compound	symmetry	theory	C_abs/V of a small sphere in water (400–700 nm) [μm²/μm³]	C_abs/V of a small sphere in water (700–1350 nm) [μm²/μm³]
lanthanum platinum tin germanide (La2Pt4SnGe3)	P-4m2, no. 115	DFT (r2SCAN)	22	7.0
intermetallic NbWNi6	Pmm2, no. 25	DFT (r2SCAN)	7.4	2.9
intermetallic YMnCo	Imma, no. 74	DFT (r2SCAN)	16	4.5
intermetallic Mg3Zn4Ga4	Immm, no. 71	DFT (r2SCAN)	8.3	3.2
MgBi2	C2/m	r2SCAN+rVV10	10	3.3
intermetallic SrYAl6	Pmm2, no. 25	DFT (r2SCAN)	11	3.7
intermetallic NiCu	I4_1/amd, no. 141	DFT (r2SCAN)	18	3.7
barium palladium scandium selenide (BaPdScSe3)	P2_1/m, no. 11	r2SCAN+rVV10	8.1	5.3
DyRuAsO	P4/nmm	DFT (r2SCAN)	13	3.8
Mg2HfIr3	Cmmm	DFT (r2SCAN)	19	5.7
SrCaNi4Si2	P-6m2	DFT (r2SCAN)	27	5.9
intermetallic Au5In	R32, no. 155	DFT (r2SCAN)	26	1.7